reaction Ir(MeCp)(cod)* → Ir(cyclo[CCH2CH2CHCHCH2CH2CH])(MeCp)* + H* on Ir(111) precovered with 5.0 O per nm², 1.61 nm² cell, cod: 1,5-cyclooctadiene | RPBE//rev-vdW-DF2 (remark: any barrier to entering the layer is left out) | E_TS relative to the gas-phase reactant: 1.57 eV